Computed values

Within r2SCAN+rVV10 with HSE06 band edges, Al on Ca's site in Ba2CaAl2As4 (space group C2/m) (in the growth that favours it most) is found to have a defect formation energy ΔH_D,q (q = +1, E_F = E_V) of 0.42 eV and a defect formation energy ΔH_D,q (q = 0, E_F = E_V) of 1.24 eV.
Within r2SCAN+U, the rutile CoF2(100) surface (outermost layer F, subsurface Co) is found to have a γ_surf of 0.8 J/m².
Experimentally, SiO2 (amorphous) has an ionisation energy of 9.4 eV. Within hybrid DFT (HSE06), the SiO2(010) surface (space group C2/m) (outermost layer O, subsurface 2 Si, from the bulk band edges) is found to have an E_vac − E_VBM of 9.5 eV.
Within DFT (r2SCAN), a pair made of P on the In site and Zn incorporated on the In sublattice (P(In)–Zn(In)) in cubic InP (space group F-43m) is found to have a binding energy E_b for P(In)^•• + Zn(In)′ → (P(In)–Zn(In))^• (energy released on pairing) of 0.55 eV, a binding energy E_b for P(In)^• + Zn(In)′ → (P(In)–Zn(In))^× (energy released on pairing) of 0.33 eV and a binding energy E_b for P(In)^× + Zn(In)′ → (P(In)–Zn(In))′ (energy released on pairing) of 0.06 eV.